| Formula | Symmetry | System | Theory | Result |
|---|---|---|---|---|
| tetragonal Ga₂SiS | I4̄2d | N substitutional on Si (N_{Si}), at the chemical potential limit most favorable to the defect | r²SCAN with HSE06 band edges | defect formation enthalpy with the Fermi energy at midgap 2.56 eV |
| monoclinic Li₂SnSe₃ (lithium tin selenide) | Cc | Al substitutional on Sn (Al_{Sn}) | r²SCAN+rVV10 with HSE06 band edges | (−/0) acceptor level above the valence band 0.81 eV; (−/0) acceptor level below the conduction band 1.39 eV |